Calculated properties

Compound; Space group; System; Method; Remark; Result
Ir-Co compound IrCo₅; No. 8; neutral Ir-on-Co antisite (IrCo) (site 4 of 5), 36-atom cell; DFT (PBEsol); -; "mean radial displacement of the defect's first coordination shell (positive outward) 0.031 angstrom; maximum host-atom displacement 0.044 angstrom"
Nb-Al compound Nb₅Al₃; No. 140; (101) slab, 9.1 Å film; r²SCAN+D3(BJ)-ATM; -; N(E) within ~0.2 eV of E_F 0.885 states/eV per atom
VHf₃Se₆Te₂; No. 6; -; r²SCAN+D3(BJ); -; average spacing between adjacent layers 6.359 angstrom
Mg-Gd-Ni compound Mg₃Gd₂Ni₂; No. 65; -; PET-OMat-S (machine-learned potential); -; enthalpy of formation -0.3 eV/atom
RhMnSe₄ (rhodium manganese selenide); No. 2; -; r²SCAN+rVV10; -; net spin moment 0.5 Bohr magnetons per atom
Fe2RhAu; I4/mmm; -; DFT (r2SCAN); -; enthalpy of formation -0.1 eV/atom
Fe-Ni-Pt-Cu compound Fe₄NiPt₅Cu₂; No. 139; -; PBEsol+DMFT; -; "largest long-lived d-shell local moment in the paramagnetic state 2.536 Bohr magnetons; maximum instantaneous local moment of a d shell 2.781 Bohr magnetons"
CsHSe; No. 160; neutral H vacancy (VH), 36-atom cell, from the pure elements; SCAN+rVV10; doubtful: it includes the strain energy of another functional's geometry; defect formation energy 1.2 eV
Pd₃Sn₂S₂ (palladium tin sulfide); No. 199; substitutional Sb impurity at the Sn site (SbSn), 1 in 8; DFT (r2SCAN); doubtful: the cells may differ in a second way, such as a distortion that only some of them made, so their differences needn't come from the stated change; energy of substitution 0.1 eV
antifluorite lithium sulfide; -; substitutional Na impurity at the Li site (NaLi), 1 in 32; DFT (r2SCAN); -; "unit-cell parameter a 5.717 angstrom; average distance from the impurity site to the 4 nearest atoms 2.605 angstrom; atomic volume change ΔΩ/Ω_0 1.779 %"
Sr₂CoCuP₂ (strontium cobalt copper phosphide); No. 187; (112̄0) slab, 7.8 Å film; hybrid DFT (HSE06); -; maximum site-projected spin moment 1.915 Bohr magnetons
Ga2Al2P3As; P1; neutral As-on-P antisite (site 5 of 6), 32-atom cell; hybrid DFT (HSE06); -; "calculated largest spacing between adjacent energy levels near the Fermi level 2.046 eV; calculated gap between the highest occupied and lowest unoccupied levels 2.046 eV"